Calculated properties

crystal  system  theory  remark  change in ionisation energy from the bare film (from the bulk band edge, mean of both faces) [eV]
substrate-free HfO₂ film 6 cation layers thick, cut parallel to the (001) plane of the monoclinic P21/c crystal  with 2 × (O replaced by NH) on each face per 26 Å² cell  one-shot HSE06 on r²SCAN+rVV10 orbitals and geometries  not checked against measurements; sensitive to the arrangement of H  -1.95
isolated slab with 6 metal-atom layers built from bulk antipolar Pbca ZrO₂ in the (010) orientation  indexed on a 10.1 × 5.3 × 5.1 Å cell, with 2 × (O replaced by NH) on each face per 51 Å² cell  one-shot HSE06 on r²SCAN+rVV10 orbitals and geometries  not checked against measurements; sensitive to the arrangement of H  -1.48
a free-standing (-111) film of 5 cation layers cut from monoclinic (P21/c) Hf0.5Zr0.5O2  Hf and Zr in alternate planes, with 4 HF taken up on each face per 44 Å² cell  one-shot HSE06 on r²SCAN+rVV10 orbitals and geometries  not checked against measurements; sensitive to the arrangement of H  -0.47
suspended 4-cation-layer-thick TiO₂ membrane cut parallel to the (101) plane of anatase (I41/amd)  2×1 cell, with 2 × (O replaced by NH) on each face per 39 Å² cell  one-shot HSE06 on r²SCAN+rVV10 orbitals and geometries  not checked against measurements; sensitive to the arrangement of H  -1.30